Relaxed structures from a DFT study of atomic Cl adsorbed on Ni-terminated δ-Ni2Si(100) (axes b < a < c) precovered with 15.3 Si per nm²

They can include metastable forms and reference structures, such as a clean host or a free molecule. Learned potentials proposed many of the starting structures, and made any amorphous part.

A slab (ClNi48Si40), relaxed in rev-vdW-DF2 with the first 32 atoms held:
89
Lattice="10.2355 0 0 -0.551 10.2207 0 0 0 25" pbc="T T F"
Ni 0.311 1.679 6
Ni 7.85 4.234 6
Ni 5.154 6.789 6
Ni 2.457 9.344 6
Ni 4.737 0.949 6.646
Ni 2.041 3.504 6.646
Ni 9.58 6.059 6.646
Ni 6.883 8.614 6.646
Si 9.008 0.055 6.872
Si 6.311 2.61 6.872
Si 3.615 5.165 6.872
Si 0.918 7.72 6.872
Si 2.542 1.332 7.232
Si -0.155 3.887 7.232
Si 7.384 6.443 7.232
Si 4.687 8.998 7.232
Ni 8.507 2.226 7.459
Ni 5.81 4.782 7.459
Ni 3.114 7.337 7.459
Ni 0.417 9.892 7.459
Ni 6.777 0.401 8.104
Ni 4.081 2.956 8.104
Ni 1.384 5.511 8.104
Ni 8.923 8.067 8.104
Ni 0.762 2.154 8.508
Ni 8.3 4.709 8.508
Ni 5.604 7.264 8.508
Ni 2.907 9.819 8.508
Ni 9.268 0.329 9.154
Ni 6.571 2.884 9.154
Ni 3.874 5.439 9.154
Ni 1.178 7.994 9.154
Si 5.004 1.227 9.325
Si 2.303 3.783 9.28
Si 9.848 6.342 9.313
Si 7.15 8.891 9.3
Si 8.781 2.482 9.73
Si 6.048 5.067 9.73
Si 3.367 7.627 9.694
Si 0.686 10.158 9.695
Ni 2.799 1.597 9.906
Ni 0.114 4.169 9.899
Ni 7.649 6.723 9.898
Ni 4.944 9.268 9.915
Ni 7.261 0.856 10.616
Ni 4.51 3.457 10.615
Ni 1.895 6.06 10.683
Ni 9.434 8.596 10.679
Ni 7.814 4.198 10.987
Ni 0.249 1.521 11.139
Ni 4.997 6.72 11.138
Ni 2.304 9.2 11.197
Ni 1.994 3.479 11.526
Ni 4.664 0.867 11.607
Ni 9.522 5.986 11.558
Ni 6.873 8.555 11.563
Si 6.213 2.507 11.9
Si 2.452 1.302 12.131
Si -0.204 3.806 12.129
Si 3.525 5.092 12.089
Si 7.31 6.366 12.125
Si 0.819 7.611 12.085
Si 4.651 8.896 12.138
Si 8.384 10.19 12.087
Ni 8.413 2.268 12.465
Ni 5.845 4.686 12.46
Ni 3.127 7.296 12.893
Ni 0.362 9.935 12.88
Ni 6.721 0.273 13.099
Ni 3.936 2.907 13.097
Ni 1.256 5.388 13.082
Ni 8.85 7.864 13.114
Si 2.486 9.393 13.642
Si 5.094 6.564 13.838
Si 0.061 1.609 13.853
Si 7.519 3.915 14.114
Si 6.709 8.377 14.118
Si 4.651 0.874 14.169
Si 1.784 3.311 14.151
Si 9.22 5.68 14.171
Si 8.075 1.652 14.738
Si 5.23 4.348 14.734
Si 0.189 8.582 14.721
Si 2.031 7.042 14.94
Si 6.504 0.027 15.526
Si 3.712 2.675 15.523
Si 0.874 5.067 15.53
Si 8.466 7.581 15.582
Cl 3.316 7.647 16.541

A slab (ClNi48Si40), relaxed in rev-vdW-DF2 with the first 32 atoms held:
89
Lattice="10.2355 0 0 -0.551 10.2207 0 0 0 25" pbc="T T F"
Ni 0.311 1.679 6
Ni 7.85 4.234 6
Ni 5.154 6.789 6
Ni 2.457 9.344 6
Ni 4.737 0.949 6.646
Ni 2.041 3.504 6.646
Ni 9.58 6.059 6.646
Ni 6.883 8.614 6.646
Si 9.008 0.055 6.872
Si 6.311 2.61 6.872
Si 3.615 5.165 6.872
Si 0.918 7.72 6.872
Si 2.542 1.332 7.232
Si -0.155 3.887 7.232
Si 7.384 6.443 7.232
Si 4.687 8.998 7.232
Ni 8.507 2.226 7.459
Ni 5.81 4.782 7.459
Ni 3.114 7.337 7.459
Ni 0.417 9.892 7.459
Ni 6.777 0.401 8.104
Ni 4.081 2.956 8.104
Ni 1.384 5.511 8.104
Ni 8.923 8.067 8.104
Ni 0.762 2.154 8.508
Ni 8.3 4.709 8.508
Ni 5.604 7.264 8.508
Ni 2.907 9.819 8.508
Ni 9.268 0.329 9.154
Ni 6.571 2.884 9.154
Ni 3.874 5.439 9.154
Ni 1.178 7.994 9.154
Si 5.003 1.229 9.297
Si 2.295 3.784 9.276
Si 7.149 8.883 9.276
Si 9.849 6.343 9.382
Si 8.776 2.479 9.743
Si 6.048 5.064 9.743
Si 3.35 7.634 9.692
Si 0.701 10.145 9.692
Ni 2.796 1.6 9.894
Ni 0.106 4.169 9.921
Ni 7.651 6.718 9.921
Ni 4.941 9.266 9.894
Ni 7.221 0.862 10.593
Ni 4.517 3.425 10.593
Ni 1.835 6.102 10.684
Ni 9.489 8.549 10.684
Ni 7.814 4.196 11.017
Ni 0.331 1.541 11.088
Ni 5.015 6.802 11.088
Ni 2.313 9.192 11.236
Ni 2.008 3.498 11.532
Ni 6.879 8.581 11.532
Ni 4.712 0.922 11.55
Ni 9.491 5.965 11.691
Si 6.271 2.567 12.015
Si 3.52 5.134 11.977
Si 8.431 10.179 11.977
Si 2.514 1.324 12.124
Si 4.681 8.97 12.124
Si 10.021 3.79 12.157
Si 7.29 6.378 12.157
Si 0.809 7.606 12.204
Ni 8.485 2.158 12.362
Ni 5.743 4.756 12.362
Ni 3.216 7.331 12.846
Ni 0.406 9.994 12.846
Ni 6.713 0.331 13.076
Ni 4.014 2.889 13.076
Ni 1.311 5.37 13.088
Ni 8.786 7.986 13.088
Si 2.511 9.402 13.701
Si 0.082 1.664 13.828
Si 5.151 6.559 13.828
Si 1.855 3.324 14.125
Si 6.713 8.419 14.125
Si 4.679 0.888 14.22
Si 9.218 5.677 14.219
Si 8.079 1.718 14.648
Si 5.326 4.327 14.648
Si 1.895 7.031 14.667
Si 0.177 8.659 14.667
Si 7.63 4.001 15.144
Si 6.586 0.073 15.516
Si 3.764 2.748 15.516
Si 0.945 5.077 15.562
Si 8.513 7.605 15.562
Cl 7.868 4.253 17.23
